Calculated properties

According to r²SCAN, Bi at the coincidence interface of Cu(111) with Al-terminated wurtzite AlN(0001) (most stable site, one solute atom per 0.72 nm², matched at 13:9 surface cells, rotated by 13.9°, AlN strained by -2.2% and -2.2%) (remark: an idealized interface, with no sites tried inside the AlN) has a distance from the Bi solute to the nearest Cu atom of 2.66 Å, a distance from the Bi solute to the nearest Al atom of 2.72 Å, a distance from the Bi solute to the nearest N atom of 3.48 Å, a q_Bader of the Bi solute of -0.21 e and a Voronoi volume of the Bi solute of 15.4 Å³.